Calculated properties

We ran PET-OMat-S (machine-learned potential) on Al3P2As (space group Imm2) (-1.5% [001] uniaxial strain) and found that its cell volume per atom is 21.6 Å3/atom.
When cubic BAs (space group F-43m) is calculated with revTPSS, the computed direct gap E_g,dir is 3.318 eV. When it is measured, the smallest direct gap is 4.12 eV (298 K, ellipsometry).
When ordered Ta0.5Nb0.5N (space group P2/m) is calculated with PET-OMAD-S (machine-learned potential), the cell volume per atom is 10.5 Å3/atom.
We ran r2SCAN meta-GGA on Ti2AuCuSi4 (space group P-4m2) (at p = 15 GPa) and found that its electronic density of states near the Fermi level (within about 0.2 eV) is 0.405 states/eV per atom.
When YScN2 (space group P3m1) is calculated with PET-MAD-S 1.6 (machine-learned potential), the bulk modulus B_0 is 164 GPa.
We ran PET-MAD-S 1.6 (machine-learned potential) on ordered Hf0.5Ti0.5Ge (space group Pmma) (-2.4% [001] uniaxial strain) and found that its cell volume per atom is 16.9 Å3/atom.
We ran GGA-PBE on LaF3 (space group Pnma) (+1% [100] uniaxial strain) and found that its E_strained − E_unstrained is 0.424 meV atom⁻¹ and its longitudinal stress in uniaxial tension (+) or compression (−) is 0.908 GPa.
When NbW6MoPt4 (space group Pm) is calculated with SevenNet-l3i5 (machine-learned potential), the frequency of the lowest Γ-point optical mode (negative values denote imaginary frequencies) is 44.53 cm^-1.
We ran DFT-LDA on PbGeO2 (space group P4mm) and found that its computed E_gap is 0.99 eV.
We ran DFT-LDA on ordered Sn0.125Si0.875 (space group P-43m) and found that its bulk modulus B_0 is 84 GPa.
We ran GGA-PBE on TaNbVN3 (space group P3m1) and found that its electronic density of states near the Fermi level (within about 0.4 eV) is 0.146 states/eV per atom.
When ordered MgSe0.5Te0.5 (space group R3m) is calculated with PET-OMat-S (machine-learned potential), the cell volume per atom is 30.6 Å3/atom.
When BaAlSiH (space group P3m1) (-0.5% biaxial strain parallel to (0001)) is calculated with GGA-PBE, the frequency of the lowest Γ-point optical mode (negative values denote imaginary frequencies) is 136.6 cm^-1.
We ran PET-OMAD-S (machine-learned potential) on Ta4WTi2C7 (space group Cm) (-0.8% biaxial strain parallel to (001)) and found that its E_strained − E_unstrained is 2.156 meV atom⁻¹ and its direction-averaged in-plane stress σ_ip (positive for tension) is -4.104 GPa.
We ran PET-MAD-S 1.6 (machine-learned potential) on a 2D sheet of Sn2PtS4Se2 (biaxial in-plane strain ε = +0.8%) and found that its frequency of the lowest Γ-point optical mode (negative values denote imaginary frequencies) is 56.31 cm^-1.
We ran DFT-LDA on TiWC2 (space group R-3m) and found that its crystallographic density D_x is 10.81 g/cm³, its avg. NN distance r_NN is 2.138 Å, its unit-cell parameter a is 3.024 Å, its c is 14.89 Å and its mean Ti-site bond distance (CN = 6) is 2.134 Å.
When CaPdCoP2 (space group I-4m2) is calculated with GGA-PBE, the net magnetization is 0.00 μ_B/atom.
When ordered Hg0.25Zn0.75S (space group P3m1) (+1.12% [1-100]/[11-20] shear strain) is calculated with WC, the electron effective mass is 0.13 mₑ.
We ran GFN1-xTB (tight binding) on GeSi5 (space group Pm) (+3.6% [010]/[001] shear strain) and found that its E_strained − E_unstrained is 3.608 meV atom⁻¹ and its shearing stress (τ) is 1.433 GPa.
When ordered AgCl0.5Br0.5 (space group Imma) is calculated with HSE06@PBE, the computed E_gap is 1.96 eV.
When BaPd2P2 (space group P4/mmm) is calculated with vdW-DF-cx (remark: doubtful), the electronic density of states near the Fermi level (within about 0.2 eV) is 0.337 states/eV per atom.
When LuSi (space group Cmcm) is calculated with r2SCAN meta-GGA, the frequency of the lowest Γ-point optical mode (negative values denote imaginary frequencies) is 111.8 cm^-1.
We ran GGA-PBE on InGa2N3 (space group R3) (+1.2% biaxial strain parallel to (0001)) and found that its electron effective mass is 0.08 mₑ.
We ran GGA-PBEsol on GaTaO4 (space group I41/amd) and found that its bulk modulus B_0 is 249 GPa.